Calculated properties

Formula; Space group; Functional; Remark; off-stoichiometry residual resistivity coefficient per at.% Ti excess, for Ti atoms occupying Si sites at low defect concentration [μΩ·cm]; Residual resistivity per at.% excess Si (dilute limit, Si interstitials as the compensating defect) [μΩ·cm]
Ti₅Si₃; P6₃/mcm, no. 193; RPBE + defect scattering theory; "not checked against measurements; only the initial slope, as a whole at.% may add far less"; 91.1; 74.6